* MnFeNi4Ga2 (No. 123): MGGAC electronic DOS in a window of about ±0.2 eV centered on the Fermi energy 0.307 states/eV per atom, spin polarisation in the vicinity of the Fermi level 6.64 %, largest on-site spin moment 3.795 μB
* HgAsP (No. 156): PET-OMat-S (machine-learned potential) (remark: doubtful: it relaxed to a cell whose proportions differ from the given one's by over 8%) ΔHf 0.04 eV atom⁻¹
* Pt2HfGe2 (No. 139): DFT (r2SCAN) ρ 13.68 g/cm³, average nearest-neighbor distance ⟨dNN⟩ 2.553 Å, lattice parameter along the a axis 4.213 Å, unit cell dimension c 9.766 Å, ⟨d⟩ from the Pt site to its 4 NNs 2.466 Å
* CaPdSi2Ge (No. 107): hybrid DFT (HSE06) calculated E_gap 0.00 eV
* ZnLuAlTe4 (No. 82): DFT (r2SCAN) electron effective mass 0.45 m_e
* Y2OsPt3Si4 (No. 115): DFT-PBEsol average volume per atom 16.7 Å³/atom
* TiFe2Si (Fm-3m): DFT-PBEsol ΔHf -0.81 eV atom⁻¹
* CaFeTeO6 (No. 149), parallel magnetic moments: B3PW91 magnetic moment 0.22 μB/atom
* C2N2Se (No. 64), under 2 GPa pressure: HISS calculated smallest direct gap 5.103 eV
* Ag4SiGeS6 (No. 1), -1% uniaxial deformation along [100]: DFT (r2SCAN) (remark: doubtful) directionally averaged hole effective mass (harmonic mean) 1.526 m_e
* Mn4GaSn (No. 65): optB88-vdW electronic DOS in a window of about ±0.2 eV centered on the Fermi energy 1.022 states/eV per atom
* Ag4WO5 (No. 87), (001) biaxial strain, ε∥ = +2%, ε⊥ = 0: DFT (r2SCAN) average nearest-neighbor distance ⟨dNN⟩ 2.081 Å, shortest O nearest-neighbour distance 1.910 Å, maximum first-shell O–neighbour separation r_max 1.935 Å
* LaVMnP2 (No. 119): rVV10 (remark: doubtful) orbital moment of the most magnetic element 0.030 μB, ν (Hill average) 0.318, isotropic aggregate VP 4.991 km/s, polycrystalline transverse sound velocity 2.579 km/s, Debye temperature ΘD from the average sound velocity 329.4 K
* Ti2WAl2 (C2/m), at 5 GPa: DFT (r2SCAN) lattice parameter along the a axis 12.79 Å, unit-cell edge length b 4.422 Å, unit cell dimension c 2.784 Å, ρ 7.181 g/cm³, average nearest-neighbor distance ⟨dNN⟩ 2.623 Å, shortest Ti nearest-neighbour distance 2.662 Å
* TiNb6In (Amm2), at 3 GPa: DFT-PBEsol average volume per atom 17.4 Å³/atom
* ScAsO4 (No. 14): DFT (LDA) electron effective mass 0.52 m_e
* Mn2Fe3GaS8 (No. 166): hybrid DFT (HSE06) (remark: doubtful) calculated E_gap 1.07 eV
* YNi2TaO6 (No. 146), same cell size and shape as ScNi2TaO6: hybrid DFT (HSE06) calculated E_gap 4.67 eV
* SiCoGe (No. 62): LAK (remark: doubtful: it includes the strain energy of another functional's geometry) ΔHf 0.26 eV atom⁻¹
* Cd3SSe2 (No. 156), +3.6% uniaxial deformation along [0001]: DFT (r2SCAN) elastic strain energy 6.618 meV atom⁻¹, uniaxial stress (tension positive) 2.299 GPa
* VCoNiSi3 (No. 160), +1.5% uniaxial deformation along [1-100]: DFT (LDA) calculated E_gap 0.00 eV
* RuIrCo (No. 156): DFT (LDA) magnetic moment 0.42 μB/atom
* ZrTa2WC4 (No. 12): DFT-PBEsol electronic DOS in a window of about ±0.2 eV centered on the Fermi energy 0.367 states/eV per atom
* Hf3SSe3Te2 (Cm), -2.25% uniaxial strain along [010], other dimensions held: r²SCAN+rVV10 average nearest-neighbor distance ⟨dNN⟩ 2.655 Å, shortest S nearest-neighbour distance 2.517 Å, maximum first-shell S–neighbour separation r_max 2.547 Å
* Cu5Fe (No. 65): hybrid DFT (HSE06) electronic DOS in a window of about ±0.2 eV centered on the Fermi energy 0.262 states/eV per atom, spin polarisation in the vicinity of the Fermi level -13.61 %, largest on-site spin moment 3.500 μB
* Mn4Fe2PbSi (P-4m2): OFR2 (remark: doubtful) magnetic moment 0.50 μB/atom
* Mg4MnCd3S4Te4 (No. 8), +4.5% uniaxial deformation along [010]: TASK magnetic moment 0.31 μB/atom
* AgMnF3 (Pm-3m): DFT (LDA) ΔHf -1.90 eV atom⁻¹
* FePt2Pd6 (C2/m): DFT-PBEsol average volume per atom 14.4 Å³/atom
* FeNO4 (No. 5): mBEEF magnetic moment 0.00 μB/atom
* VHg5Ag2 (No. 139): HSEsol calculated E_gap 0.00 eV
* UFeAl (P-62m): DFT (r2SCAN) (remark: doubtful) magnetic moment 0.21 μB/atom